Calculated properties

1. orthorhombic carbon (space group Immm, No. 71): AMSET without the carriers' screening of phonons (r2SCAN's bands fitted to HSE06's, with spin-orbit coupling) AMSET-calculated mobility at 600 K for an electron concentration of 10¹⁹ cm⁻³ 22 cm²/(V s)
2. monoclinic CsIn2KSb8 (space group C2, No. 5): AMSET without the carriers' screening of phonons (r2SCAN's bands fitted to HSE06's, with spin-orbit coupling) AMSET-calculated mobility at 600 K for an electron concentration of 10¹⁹ cm⁻³ 30 cm²/(V s)